Computed values

ωB97M-V//ωB97X-D3(BJ) run on gas-phase dissociation SnMe3(OCH2CF3)⁻ → SnMe3⁻ + OCH2CF3 (remark: not checked against measurements; the ion is at best metastable; a dipole-bound anion wouldn't show in this basis) finished: reaction energy for dissociation at 0 K = 2.18 eV
PBEsol ΔSCF on r2SCAN geometries run on diamond-cubic germanium [Fd-3m], hydrogen–carbon complex (H_i–C_Ge), at the measured lattice, charge -1, atom: Ge with 1 C at 2.05 Å and 3 Ge at 2.46 to 2.50 Å, 2.0 Å from the defect (remark: such values missed their lab check; one k-point can split like atoms by about 0.3 eV) finished: EB(Ge 2p) − EB(Ge 2p, perfect crystal) = 0.04 eV
r2SCAN+rVV10 run on wurtzite GaN with Zn on 12.5% of the cation sites and W on 4.17% of the cation sites, stress-free, one quasi-random Ga40Zn6W2N48 cell finished: effective coordination number of nitrogen = 3.9, mean N bond length = 1.948 angstrom
r2SCAN+rVV10 run on pristine TiN(100), full inhibitor layer of pivalic acid (bound by tBuCOOH → C5H9O2* + ½ H2), 1.78 nm² supercell, coverage of 3.9 molecules/nm² (remark: its electronic state is in doubt) finished: largest gap diameter with the least tightly bound molecule missing = 2.0 angstrom, θ_vdW = 0.96, largest opening diameter = 1.2 angstrom, average height of each molecule's highest atom above the surface = 5.8 angstrom
r2SCAN ΔSCF on r2SCAN+rVV10 geometries run on non-crystalline SiO2 carrying 4.1 OH per nm² of surface, surface O atom (bonded to Si, and to W of the adsorbate; 0.4 Å below the adsorbate-free surface's top heavy atom) beside the adsorbed product of the step O-H* + O-W(NtBu)2(NMe2)* → (O)2W(NtBu)2* + HNMe2 (earlier: W(NtBu)2(NMe2)2 binds at O-H and loses NMe2 as HNMe2), adsorbate coverage of 0.69 per nm² (remark: its lab check passed, but had no case like this; one small patch, and a learned potential made the glass; the surface is metastable, as it has a lower form; the product may have lower forms) finished: O 1s BE (vs. E_vac of the adsorbate-free surface, one-point calibration to experiment) = 537.04 eV, O 1s chemical shift referenced to the substrate's own O 1s line = -1.16 eV, ΔBE_initial(O 1s) vs. substrate peak = -0.41 eV, final-state component of the O 1s CLS (referenced to the substrate line) = -0.75 eV
DFT (r2SCAN) run on tantalum carbide (TaC) [Fm-3m], (110) surface, slab thickness 15.8 Å, 1×1 surface unit cell, geometry optimized, interplanar distance at the cut 1.58 Å, mixed Ta/C termination on both faces, Ta at depth 1.47 Å from the uppermost atom (remark: may depend on the slab's thickness; r2SCAN probably overstates the clean faces' magnetism) finished: outward relaxation relative to the bulk-terminated position = 0.12 angstrom, displacement parallel to the surface from the ideal bulk site = 0.00 angstrom, Bader effective charge Q = 1.95 e, minimum Ta-C distance = 2.158 angstrom
r2SCAN+rVV10 run on hydroxylated m-HfO2(-111) with 2.3 terminal and 2.3 bridging OH groups per nm², band of the O-H stretch of OH bonded to Hf and Zn (one mode per cell) at the reacting site after the step O-H* + ZnEt2 → O-ZnEt* + C2H6, lateral cell size 1.3 nm² (remark: the product may have lower forms) finished: average interatomic distance in the bonds that stretch = 0.964 angstrom, bond-parallel Cartesian force constant k∥ between the two bonded atoms = 48.4 eV/Å²
DFT (r2SCAN) run on aluminum (Al) [Fm-3m], interstitial O-O pair, cell with 108 lattice sites, solute–solute distance 2.68 Å, 1 bridging host atom, both O atoms 4-fold coordinated to Al (remark: not checked against measurements) finished: pair binding energy (positive when binding is favorable) = 0.322 eV
a collision-limit estimate on CCSD(T)//PBE0-D3(BJ) run on gas-phase reaction BiMe2(OMe) → BiMe2 + OMe (remark: not checked against measurements) finished: log₁₀ of the upper-bound high-pressure-limit rate coefficient in s⁻¹ at 200 °C = -9.6, log₁₀ of the upper-bound high-pressure-limit rate coefficient in s⁻¹ at 300 °C = -4.7, log₁₀ of the upper-bound high-pressure-limit rate coefficient in s⁻¹ at 400 °C = -1.3
DFT (PBEsol) run on wurtzite AlN with 16.7% Be and 16.7% Si on the cation sublattice, fully relaxed, single Al32Be8Si8N48 SQS (remark: not checked against measurements) finished: unit-cell parameter a = 3.045 angstrom, c-axis length = 4.879 angstrom
transition-state theory on r2SCAN+rVV10 run on β-Si3N4(0001) with 6.0 OH/nm² and 6.0 NH/nm², RuO4 adsorbed, lateral cell area: 1.50 nm² (remark: not checked against measurements; the slab has a lower form) finished: Ea(molecular desorption, 250 °C) in the Arrhenius rate law = 0.38 eV, log10 of the pre-exponential for desorption of the adsorbed molecule without reaction, in s⁻¹, at 250 °C = 15.4, common logarithm of k_des in s⁻¹ for the molecularly adsorbed species leaving intact at 150 °C = 10.8, common logarithm of k_des in s⁻¹ for the molecularly adsorbed species leaving intact at 250 °C = 11.7, common logarithm of k_des in s⁻¹ for the molecularly adsorbed species leaving intact at 350 °C = 12.3, common logarithm of k_des in s⁻¹ for the molecularly adsorbed species leaving intact at 450 °C = 12.7
rev-vdW-DF2 run on the reaction AlH3Cl* → AlH2Cl* + H* on W(110) (remark: this method puts whole depositions too far uphill) finished: energy of reaction with all species adsorbed separately = -0.22 eV
transition-state theory on r2SCAN+rVV10 run on clean Cu(111) surface, reaction Hf(OtBu)4 → Hf(OtBu)3* + OtBu* (Hf(OtBu)4 = tetrakis(tert-butoxo)hafnium) at a full inhibitor layer of 3-hexyne (bound by hexyne → C6H9* + ½ H2; 2.7 per nm²), A = 1.48 nm², P = 10 Pa (remark: not checked against measurements; a higher saddle may lie on the way; an unconfirmed saddle; the product can fall back, so it assumes a further step that takes 1 s; with estimated vibrations) finished: log10 of the site-normalized net reaction rate in s⁻¹ at 150 °C, with competing channels neglected = -48.3, log10 of the site-normalized net reaction rate in s⁻¹ at 250 °C, with competing channels neglected = -42.1, log10 of the site-normalized net reaction rate in s⁻¹ at 350 °C, with competing channels neglected = -37.9
DFT (r2SCAN) run on α-yttrium dicarbide (remark: not checked against measurements) finished: areal ballistic conductance for transport normal to the (001) plane = 0.823 ×10¹⁵ S/m², areal ballistic conductance for transport normal to the (100) plane = 0.657 ×10¹⁵ S/m², areal ballistic conductance for transport normal to the (110) plane = 0.606 ×10¹⁵ S/m², areal ballistic conductance for transport normal to the (101) plane = 0.709 ×10¹⁵ S/m², areal ballistic conductance for transport normal to the (111) plane = 0.647 ×10¹⁵ S/m², ballistic conductance per area, mean over all planes = 0.704 ×10¹⁵ S/m²
harmonic transition-state theory on optB88-vdW//rev-vdW-DF2 run on reaction NiCl* → Ni* + Cl* on Al/Ni-terminated NiAl(110) precovered with 6.4 CH per nm², simulation cell of 0.94 nm² in the surface plane (remark: the same calculation in rev-vdW-DF2 missed its lab check on clean surfaces' barriers; the surface itself rearranges; the layer rearranges into a lower form than its reference; the layer has a lower arrangement that the search missed; counts from the reactant's rearranged layer) finished: decadic logarithm of the forward rate coefficient in s⁻¹ at 200 °C = 9.2, decadic logarithm of the forward rate coefficient in s⁻¹ at 300 °C = 9.8, decadic logarithm of the forward rate coefficient in s⁻¹ at 400 °C = 10.2
scalar-relativistic MP2 run on two-atom system of uncharged N and Mg in free space, energies in the center-of-mass system, collision at zero impact parameter, lowest state found (remark: not checked against measurements) finished: turning-point distance for a collision energy of 3000 eV = 0.1601 angstrom
DFT (r2SCAN) run on interstitial C at the metastable form of the coincidence interface of C54 TiSi2(001) with N-terminated TiN(111), one solute per 1.38 nm² of interface, 7:19 surface-cell match, rotation angle 4.2°, TiN under -3.1% and -3.6% in-plane strain, a shortest, c longest (remark: not checked against measurements; an idealized interface, with no sites tried inside the TiN; the clean interface may be only metastable; the fracture surfaces are metastable; the host has moments that may be an artifact; the conductor would break within itself first) finished: E_seg^FS, interstitial solute from bulk TiSi2 to the TiN fracture surface (negative = bound) = -2.20 eV
ωB97M-V//ωB97X-D3(BJ) run on reaction GaHI2⁺(g) → GaI2⁺(g) + H(g) (remark: not checked against measurements) finished: reaction energy for dissociation at 0 K = 1.19 eV
DFT (PBEsol) run on wurtzite-type AlN with indium substituted on 16.7% of the cation sites, (0001) monodomain film, in-plane biaxial strain 0%, a single quasi-random Al40In8N48 configuration (remark: not checked against measurements) finished: elastic stiffness C11 = 340 GPa, elastic stiffness C12 = 130 GPa, elastic stiffness C13 = 104 GPa, elastic stiffness C33 = 337 GPa, elastic stiffness C44 = 95 GPa
CCSD(T)//ωB97X-D3(BJ) run on gaseous NbO, name: niobium monoxide (remark: not checked against measurements) finished: VIE = 7.18 eV, EA_v = 1.22 eV, adiabatic EA = 1.26 eV, VDE of the anion = 1.26 eV
scalar-relativistic r2SCAN run on two-atom system of uncharged Zr and Au in free space, lowest-energy state found, classical scattering from the repulsive branch, Au incident on Zr at rest, as a function of laboratory energy (remark: not checked against measurements) finished: nuclear stopping cross-section Sn(E) at E = 316 eV = 703 eV Å², nuclear stopping cross-section Sn(E) at E = 948 eV = 1390 eV Å², nuclear stopping cross-section Sn(E) at E = 3159 eV = 2730 eV Å², nuclear stopping cross-section Sn(E) at E = 9477 eV = 4540 eV Å²
RPBE//r2SCAN+rVV10 run on bare Ru(0001), WF6 adsorbed, 1.01 nm² cell (remark: not checked against measurements) finished: molecular adsorption energy (negative if bound) = 0.95 eV
HSE06 on r2SCAN geometries run on a-In-Zn-O (cation ratio In:Zn = 1:1), Zn atom (neighbours O at 1.87, 1.91 and 2.00 Å; H at 1.63 Å; nearest metal Zn at 2.85 Å; 1.63 Å from the defect) at interstitial H (charge 0; as H on metal; nearest metals Zn at 1.6 Å, Zn at 1.9 Å, In at 2.4 Å, Zn at 3.1 Å and Zn at 3.2 Å) (remark: a learned potential made the glass; the structure isn't a minimum in HSE06; this form is never the stable one in HSE06) finished: integrated s spin density within the atom's PAW sphere = -0.010 electrons, on-site p spin magnetisation within the PAW radius = 0.031 electrons, d spin density integrated over the atom's PAW sphere = 0.071 electrons
r2SCAN ΔSCF on HSE06 geometries run on Hf0.5Zr0.5O2 (orthorhombic, (100) orientation) on SiO2 (amorphous), Hf atom (bonded to 6 O at 1.99 to 2.30 Å and 1 Hf at 3.52 Å; 2.1 Å from the defect's centre; 4.0 Å into the orthorhombic Hf0.5Zr0.5O2 from the interface) at an O vacancy (charge -2; 5.7 Å into the orthorhombic Hf0.5Zr0.5O2 from the interface) in a stack (remark: atoms' shifts narrowly missed their lab check; one small model of the interface; the alloy is an ordered stand-in; the frozen core made Hf's shifts 21% too large in test molecules) finished: change in the same atom's Hf 4f binding energy on introducing the defect = -1.31 eV